Task: estimate the HSE06 on r²SCAN geometries result for orthorhombic Pmc2₁ MgZnO₂ with Zr at 2.6×10²¹ cm⁻³ on 12.5% of Zn sites (non-SOC calculation, ordered alloy host at its undoped r2SCAN lattice constants, periodic neutral impurity array) (remark: not checked against measurements; the host is distorted throughout the cell; the conduction band edge is ill-defined).
Answer: energy shift on doping of the lowest component of the split conduction band minimum -1.984 eV, unfolded spectral weight of the lowest component of the split conduction band minimum 31 %, ΔE of the second-lowest split CBM level (doped minus undoped) 1.266 eV and spectral weight of the second-lowest sublevel of the split CBM 48 %

Q: What does r²SCAN give for an oxygen vacancy near the a-SiO₂/β-Ga₂O₃(010) interface (1.5 Å into the amorphous SiO2 from interface 1, at a site bonded to 2 Si, Fermi level at the VBM of β-Ga2O3, against O2 molecules) (remark: one site in one model; not checked against measurements)?
A: The formation energy of the 0 charge state is 5.50 eV.

Q: What does r²SCAN+rVV10 give for layered hexagonal (held flat) GaN with Li on 12.5% of the cation sites and Ti on 25% of the cation sites (stress-free, one quasi-random Ga30Ti12Li6N48 cell)?
A: The Bader charge of Ga (average) is 1.70 e, the Bader charge of Li (average) is 0.88 e, the Bader charge of Ti (average) is 2.06 e and the Bader charge of N (average) is -1.69 e.

Q: What does r²SCAN+rVV10 on rev-vdW-DF2 geometries give for an ordered monolayer of the sulfonic acid C8H18O3S (R-SO3H → RSO3* + H*, R = octyl, H* on a surface anion) on alpha-phase Al₂O₃ with a clean exposed (11̄02) plane (remark: not checked against measurements; a small difference, which magnifies errors)?
A: The reaction energy ΔE_r per molecule inserted into the monolayer (from 2.74 to 4.11 molecules/nm², negative if downhill) is -4.6 eV.